Task: estimate the r2SCAN result for Li2In2SiS6 in Cc.
Answer: elastic modulus c$_{46}$ -1.3 GPa